When Mg on Si's site at the Si core of the Lomer edge dislocation in SiC (F-43m) (Burgers vector 1/2⟨110⟩, line along ⟨110⟩, glide plane (001), core structure: 5/7 ring, one defect per 12.3 Å of line) is calculated with DFT (r2SCAN) (remark: this method missed its lab check in Si; the crystal between the cell's cores is strongly sheared), the binding energy to the dislocation in charge state -1 (positive = attractive) is 1.89 eV, the binding energy to the dislocation in charge state 0 (positive = attractive) is 1.97 eV and the binding energy to the dislocation in charge state -2 (positive = attractive) is 1.67 eV.